With PET-OMat-S (machine-learned potential), we obtain for Al6Fe8GaIn (space group Fmmm, No. 69) a shear modulus (Hill average) of 71.61 GPa, a Young's modulus (Hill average) of 185.7 GPa, a highest zone-centre vibration of the computed cell of 363.3 cm⁻¹, an energy of mixing from Fe4GaAl3 and Fe4InAl3 in the Pmmm structure of 6.086 meV/atom, a Poisson's ratio (Hill average) of 0.297 and a longitudinal speed of sound in a polycrystal of 6.114 km/s. With PET-OMAD-S (machine-learned potential), we obtain for Ag6Cd2HgSn3S6Se6 (space group P1) a shear modulus (Hill average) of 13.32 GPa, a Young's modulus (Hill average) of 36.76 GPa, a highest zone-centre vibration of the computed cell of 326.9 cm⁻¹, an energy of mixing from Ag2HgSnS2Se2 and Ag2CdSnS2Se2 in the P1 structure of -0.136 meV/atom, a Poisson's ratio (Hill average) of 0.380 and a longitudinal speed of sound in a polycrystal of 3.479 km/s. With SevenNet-0 (machine-learned potential), we obtain for monoclinic Nb$_{2}$GeO$_{6}$ (space group No. 9) a shear modulus (Hill average) of 43.39 GPa, a Young's modulus (Hill average) of 111.3 GPa and a Poisson's ratio (Hill average) of 0.283. With DFT-PBEsol, we obtain for monoclinic Pd$_{5}$Te (space group No. 12) a shear modulus (Hill average) of 33.37 GPa, a Young's modulus (Hill average) of 94.22 GPa, a Poisson's ratio (Hill average) of 0.412, a longitudinal speed of sound in a polycrystal of 4.350 km/s, a transverse speed of sound in a polycrystal of 1.686 km/s and an elastic Debye temperature of 228.0 K. With PET-MAD-S 1.6 (machine-learned potential), we obtain for hexagonal ZrCuAl (space group No. 187) a shear modulus (Hill average) of 58.27 GPa, a Young's modulus (Hill average) of 147.7 GPa, an elastic constant C11 of 183.7 GPa, an elastic constant C12 of 70.24 GPa, an elastic constant C13 of 77.76 GPa and an elastic constant C33 of 139.6 GPa. With DFT-PBEsol, we obtain for Pd2NiTe6 (space group P-31m) a shear modulus (Hill average) of 29.48 GPa, a Young's modulus (Hill average) of 76.85 GPa, an elastic constant C11 of 127.3 GPa, an elastic constant C12 of 54.19 GPa, an elastic constant C13 of 41.38 GPa and an elastic constant C33 of 79.14 GPa. Calculations on orthorhombic AuCu$_{2}$Zn (space group No. 25) with MACE-MPA-0 (machine-learned potential) yield a shear modulus (Hill average) of 34.77 GPa, a Young's modulus (Hill average) of 95.18 GPa, a Poisson's ratio (Hill average) of 0.369, a longitudinal speed of sound in a polycrystal of 3.816 km/s, a transverse speed of sound in a polycrystal of 1.740 km/s and an elastic Debye temperature of 241.8 K. Calculations on monoclinic ZnAs$_{4}$ (space group No. 14) with MACE-MPA-0 (machine-learned potential) yield a shear modulus (Hill average) of 21.07 GPa, a Young's modulus (Hill average) of 55.40 GPa, a highest zone-centre vibration of the computed cell of 235.3 cm⁻¹, a Poisson's ratio (Hill average) of 0.315, a longitudinal speed of sound in a polycrystal of 3.792 km/s and a transverse speed of sound in a polycrystal of 1.971 km/s. With MACE-MPA-0 (machine-learned potential), we obtain for tetragonal InGa$_{2}$Al$_{2}$P$_{5}$ (space group No. 119) a shear modulus (Hill average) of 40.47 GPa, a Young's modulus (Hill average) of 104.6 GPa, an elastic constant C11 of 147.2 GPa, an elastic constant C12 of 39.81 GPa, an elastic constant C13 of 66.78 GPa and an elastic constant C33 of 115.9 GPa. With EAM (force field), we obtain for orthorhombic FeCo$_{3}$Ni$_{12}$ (space group No. 38) a shear modulus (Hill average) of 77.82 GPa, a Young's modulus (Hill average) of 203.4 GPa, a highest zone-centre vibration of the computed cell of 318.7 cm⁻¹, an energy of mixing from CoNi3 and FeNi3 in the I4/mmm structure of -1.746 meV/atom, a Poisson's ratio (Hill average) of 0.307 and a longitudinal speed of sound in a polycrystal of 5.618 km/s. With PET-OMat-S (machine-learned potential), we obtain for cubic TiPtCuAl (space group No. 216) a shear modulus (Hill average) of 39.06 GPa, a Young's modulus (Hill average) of 108.4 GPa, an elastic constant C11 of 174.5 GPa, an elastic constant C12 of 153.0 GPa, an elastic constant C44 of 85.31 GPa and a Poisson's ratio (Hill average) of 0.387. Calculations on HfZrTiNi4AsP3 (space group Pm) with SevenNet-0 (machine-learned potential) yield a shear modulus (Hill average) of 57.28 GPa, a Young's modulus (Hill average) of 152.9 GPa, a highest zone-centre vibration of the computed cell of 369.5 cm⁻¹, an energy of mixing from HfZrTiNi4As4 and HfZrTiNi4P4 in the Pm structure of -15.10 meV/atom, a Poisson's ratio (Hill average) of 0.335 and a longitudinal speed of sound in a polycrystal of 5.574 km/s.